Computed values

* sapphire (Al₂O₃), tantalum replacing aluminum (TaAl), charge +2, atom: Al with 6 O at 1.81 to 2.07 Å, 2.8 Å from the defect: PBEsol ΔSCF on r²SCAN geometries (remark: such values missed their lab check, which had only other elements) core-level Al 2p binding-energy shift (relative to the perfect crystal) 1.06 eV
* Al₂O₃/Al₀.₂₅Ga₀.₇₅N(0001) stack, Al atom (bonded to 4 O at 1.73 to 1.80 Å; 2.5 Å from the defect's centre; 4.2 Å into the amorphous Al2O3 from the interface at the N face (000-1) of Al0.25Ga0.75N) at an O vacancy (charge +2; 3.2 Å into the amorphous Al2O3 from the interface at the N face (000-1) of Al0.25Ga0.75N) in a stack: PBEsol ΔSCF on HSE06 geometries (remark: atoms' shifts narrowly missed their lab check; one small model of the interface; the glass has partly ordered; includes a wider rearrangement of the stack; atoms move off their sites; the frozen core made Al's shifts 12% off in test molecules; includes this model's interface dipole) core-level Al 2p binding-energy shift (relative to the mean line inside the Al0.25Ga0.75N without the defect) 1.92 eV, initial-state part of the Al 2p shift (relative to the mean line inside the Al0.25Ga0.75N without the defect) 1.19 eV, final-state (screening) part of the Al 2p shift (relative to the mean line inside the Al0.25Ga0.75N without the defect) 0.73 eV
* wurtzite AlN (P6₃mc), oxygen–oxygen defect pair (ON–ON), charge -2, atom: Al with 1 O at 1.72 Å, 2 N at 1.90 to 1.91 Å and 1 Al at 2.53 Å, 1.7 Å from the defect: PBEsol ΔSCF on r²SCAN geometries (remark: such values missed their lab check, which had only other elements) core-level Al 2p binding-energy shift (relative to the perfect crystal) -2.20 eV
* amorphous Al2O3 on monolayer WSe2, Al atom (bonded to 4 O at 1.74 to 1.82 Å; 2.2 Å into the amorphous Al2O3 from the interface) in a stack: r²SCAN ΔSCF on HSE06+D3(BJ) geometries (remark: atoms' shifts narrowly missed their lab check; one small model of the interface; the frozen core made Al's shifts 12% off in test molecules) core-level Al 2p binding-energy shift (relative to the mean line inside the amorphous Al2O3) -0.12 eV
* Al2O3 on GaN(0001), Al atom (bonded to 4 O at 1.69 to 1.84 Å; 2.3 Å from the defect's centre; 1.8 Å into the amorphous Al2O3 from the interface at the Ga face (0001) of GaN) at an O vacancy (charge +2; 0.8 Å into the amorphous Al2O3 from the interface at the Ga face (0001) of GaN) in a stack: HSE06 ΔSCF (remark: atoms' shifts narrowly missed their lab check; one small model of the interface; the glass has partly ordered; includes a wider rearrangement of the stack; the frozen core made Al's shifts 12% off in test molecules) core-level Al 2p binding-energy shift (relative to the same atom without the defect) 0.88 eV
* amorphous Al2O3 on amorphous In3GaZn2O8, Al atom (bonded to 4 O at 1.77 to 2.04 Å and 1 N at 2.00 Å; bonded to the added N; 0.3 Å into the amorphous In3GaZn2O8 from the interface) at an O vacancy with added NH (charge 0; 1.1 Å into the amorphous In3GaZn2O8 from the interface) in a stack: r²SCAN ΔSCF on HSE06 geometries (remark: atoms' shifts narrowly missed their lab check; one small model of the interface; the frozen core made Al's shifts 12% off in test molecules) core-level Al 2p binding-energy shift (relative to the same atom without the defect) -0.19 eV
* amorphous Al2O3 on amorphous InGaZnO4, Al atom (bonded to 3 O at 1.74 to 1.80 Å and 1 N at 1.78 Å; bonded to the added N; 0.5 Å into the amorphous Al2O3 from the interface) at an O vacancy with added N (charge -1; 0.1 Å into the amorphous InGaZnO4 from the interface) in a stack: r²SCAN ΔSCF on HSE06 geometries (remark: atoms' shifts narrowly missed their lab check; one small model of the interface; includes a wider rearrangement of the stack; the frozen core made Al's shifts 12% off in test molecules) core-level Al 2p binding-energy shift (relative to the same atom without the defect) -0.71 eV
* a-Al₂O₃/1L-MoS₂ heterostructure, Al atom (bonded to 5 O at 1.77 to 2.01 Å; 4.8 Å into the amorphous Al2O3 from the interface) in a stack: PBEsol ΔSCF on HSE06+D3(BJ) geometries (remark: atoms' shifts narrowly missed their lab check; one small model of the interface; the frozen core made Al's shifts 12% off in test molecules) core-level Al 2p binding-energy shift (relative to the mean line inside the amorphous Al2O3) 0.23 eV, initial-state part of the Al 2p shift (relative to the mean line inside the amorphous Al2O3) 0.27 eV, final-state (screening) part of the Al 2p shift (relative to the mean line inside the amorphous Al2O3) -0.04 eV
* amorphous ZrO2 on amorphous Al2O3, Al atom (bonded to 4 O at 1.81 to 1.97 Å; 1.6 Å from the defect's centre; 2.0 Å into the amorphous Al2O3 from the interface) at an O vacancy (charge 0; 0.3 Å into the amorphous Al2O3 from the interface) in a stack: HSE06 ΔSCF (remark: atoms' shifts narrowly missed their lab check; one small model of the interface; the frozen core made Al's shifts 12% off in test molecules) core-level Al 2p binding-energy shift (relative to the mean line inside the amorphous Al2O3 without the defect) -0.55 eV
* a-Al₂O₃ between two TiN(001) contacts, Al atom (bonded to 4 O at 1.86 to 1.99 Å and 1 N at 1.92 Å; 2.1 Å into the amorphous Al2O3 from the electrode's outer plane) in a stack: LAK ΔSCF on r²SCAN geometries (remark: atoms' shifts narrowly missed their lab check; one small model of the interface; the stack has a lower, rebuilt form; the shift's zero is unsure by a few tenths of an eV; the frozen core made Al's shifts 12% off in test molecules) core-level Al 2p binding-energy shift (relative to the mean line 3 to 5.5 Å from the metal in the amorphous Al2O3) -0.21 eV
* bilayer of a-Al₂O₃ on top of a-InGaZn₄O₇, Al atom (bonded to 6 O at 1.81 to 2.02 Å; 2.1 Å into the amorphous Al2O3 from the interface) in a stack: r²SCAN ΔSCF on HSE06 geometries (remark: atoms' shifts narrowly missed their lab check; one small model of the interface; the frozen core made Al's shifts 12% off in test molecules) core-level Al 2p binding-energy shift (relative to the mean line inside the amorphous Al2O3) -0.43 eV
* metal-insulator-metal stack (monoclinic HfO₂(001), Ti₃AlC(001) electrodes), Al atom (bonded to 1 O at 1.83 Å and 8 Ti at 2.67 to 3.16 Å; bonded to the added O; 4.1 Å into the electrode from the electrode's outer plane) at interstitial O (4.1 Å into the electrode from the electrode's outer plane) in a stack: LAK ΔSCF on r²SCAN geometries (remark: atoms' shifts narrowly missed their lab check; one small model of the interface; the stack's own moments are left out; the frozen core made Al's shifts 12% off in test molecules) core-level Al 2p binding-energy shift (relative to the mean line inside the electrode without the defect) 0.46 eV
* amorphous Al2O3 on amorphous SiO2, Al atom (bonded to 4 O at 1.77 to 1.98 Å and 1 Si at 2.58 Å; 1.5 Å from the defect's centre; 0.2 Å into the amorphous Al2O3 from the interface) at an O vacancy (charge 0; 0.5 Å into the amorphous SiO2 from the interface) in a stack: PBEsol ΔSCF on HSE06 geometries (remark: atoms' shifts narrowly missed their lab check; one small model of the interface; the frozen core made Al's shifts 12% off in test molecules) core-level Al 2p binding-energy shift (relative to the mean line inside the amorphous Al2O3 without the defect) -0.27 eV, initial-state part of the Al 2p shift (relative to the mean line inside the amorphous Al2O3 without the defect) -0.05 eV, final-state (screening) part of the Al 2p shift (relative to the mean line inside the amorphous Al2O3 without the defect) -0.22 eV
* SnO(001) capped with amorphous Al₂O₃, Al atom (bonded to 4 O at 1.74 to 1.81 Å; 5.7 Å into the amorphous Al2O3 from the interface) in a stack: HSE06 ΔSCF on HSE06+D3(BJ) geometries (remark: atoms' shifts narrowly missed their lab check; one small model of the interface; the frozen core made Al's shifts 12% off in test molecules) core-level Al 2p binding-energy shift (relative to the mean line inside the amorphous Al2O3) -0.02 eV
* Al₂O₃/4H-SiC(0001) stack, Al atom (bonded to 5 O at 1.81 to 1.94 Å; 5.9 Å into the amorphous Al2O3 from the interface at the C face (000-1) of 4H-SiC) in a stack: HSE06 ΔSCF (remark: atoms' shifts narrowly missed their lab check; one small model of the interface; the frozen core made Al's shifts 12% off in test molecules) core-level Al 2p binding-energy shift (relative to the mean line inside the amorphous Al2O3) -0.01 eV
* beta-Ga₂O₃, aluminum–hydrogen defect pair (Al(Ga)–Hᵢ), charge +1, on the Ga site with 6 O at 1.94 to 2.08 Å, atom: Al with 6 O at 1.87 to 1.98 Å, part of the defect: HSE06 ΔSCF on r²SCAN geometries (remark: such values missed their lab check, which had only other elements) core-level Al 2p binding-energy shift (relative to Al on Ga's site at charge 0) 0.36 eV
* diamond cubic Si (Fd-3m), Al on Si's site next to interstitial C, charge -1, atom: Al with 5 Si at 2.43 to 3.09 Å, part of the defect: HSE06 ΔSCF on r²SCAN geometries (remark: such values missed their lab check, which had only other elements; one k-point can split like atoms by about 0.3 eV) core-level Al 2p binding-energy shift (relative to Al on Si's site at charge -1) 0.80 eV
* Al₂O₃/GaAs(001) stack (As-terminated substrate), Al atom (bonded to 5 O at 1.86 to 1.94 Å and 1 As at 2.79 Å; 1.8 Å into the amorphous Al2O3 from the interface) in a stack: r²SCAN ΔSCF on HSE06 geometries (remark: atoms' shifts narrowly missed their lab check; one small model of the interface; the frozen core made Al's shifts 12% off in test molecules) core-level Al 2p binding-energy shift (relative to the mean line inside the amorphous Al2O3) -0.78 eV
* (001) silicon with Al₂O₃ over an interlayer of SiO₂, Al atom (bonded to 4 O at 1.75 to 1.87 Å; 0.7 Å into the amorphous Al2O3 from the SiO2/Al2O3 interface nearest the channel's lower face) in a stack: r²SCAN ΔSCF on HSE06 geometries (remark: atoms' shifts narrowly missed their lab check; one small model of the interface; a final state kept from drawing electrons into an empty level; the frozen core made Al's shifts 12% off in test molecules) core-level Al 2p binding-energy shift (relative to the mean line inside the amorphous Al2O3) 0.80 eV
* bilayer of a-Al₂O₃ on top of a-Si₃N₄, Al atom (bonded to 3 O at 1.82 to 1.98 Å and 2 N at 1.82 to 2.10 Å; 0.5 Å into the amorphous Si3N4 from the interface) in a stack: HSE06 ΔSCF (remark: atoms' shifts narrowly missed their lab check; one small model of the interface; the frozen core made Al's shifts 12% off in test molecules; the band offset between the layers probably has the wrong sign) core-level Al 2p binding-energy shift (relative to the mean line inside the amorphous Al2O3) -0.13 eV
* orthorhombic Hf₀.₅Zr₀.₅O₂(100) slab supported on non-crystalline Al₂O₃, Al atom (bonded to 6 O at 1.79 to 2.15 Å; 0.7 Å into the amorphous Al2O3 from the interface) in a stack: HSE06 ΔSCF (remark: atoms' shifts narrowly missed their lab check; one small model of the interface; the alloy is an ordered stand-in; the frozen core made Al's shifts 12% off in test molecules) core-level Al 2p binding-energy shift (relative to the mean line inside the amorphous Al2O3) -0.59 eV